compound, symmetry, case, method, remark, result
interstitial H in amorphous In-Zn oxide (In:Zn = 2:1), -, 168-atom sample no. 1, DD-PBE0 + transition-state theory with r²SCAN prefactors, "a learned potential made the glass; the activation energy is too high, to judge by measurements", "log10 of the defect's diffusivity in cm²/s (charge +1, at 100 °C) -17.4"
amorphous In-Zn-O with In:Zn = 1:2, -, "O atom (of a hydroxyl; neighbours In at 2.10 Å (which has 6 O), Zn at 2.11 Å (4 O), Zn at 2.43 Å (5 O); H at 0.968 Å; 0.97 Å from the defect) at interstitial H (charge +1; as a hydroxyl; nearest metals Zn at 2.5 Å, In at 2.6 Å, Zn at 2.6 Å, Zn at 2.6 Å and In at 3.0 Å), broadened by 1 eV, energy scale aligned to the experimental peak of ZnO", r²SCAN with a full core hole, such values missed their lab check; a learned potential made the glass; includes a lasting rearrangement of the glass, onset of the O K-edge absorption (where the cross-section reaches 0.25 Mb) 533.14 eV; centroid of the O K-edge absorption (over 528 to 548 eV) 539.33 eV; peak energy of the O K-edge absorption (1st of 3 peaks) 535.3 eV; peak energy of the O K-edge absorption (2nd of 3 peaks) 539.3 eV; peak energy of the O K-edge absorption (3rd of 3 peaks) 542.4 eV
AlN, -, "aluminum-site lithium complexed with a vacant nitrogen site, charge -1, atom: Al with 3 N at 1.89 to 1.90 Å, 1.9 Å from the defect", HSE06 ΔSCF on r²SCAN geometries, "such values missed their lab check, which had only other elements", core-level Al 2p binding-energy shift (relative to the perfect crystal) -0.21 eV
cubic Sc2O3, Ia-3, "Se on O's site, in the growth that favours it most, with chemical potentials relative to the elements of 0 eV for Se and -3.15 eV for O", r²SCAN with HSE06 band edges, an unsure finite-size correction; not checked against measurements, formation energy with Fermi level at valence band top (charge +6) -5.44 eV; formation energy with Fermi level at valence band top (charge +5) -4.60 eV; formation energy with Fermi level at valence band top (charge +4) -4.23 eV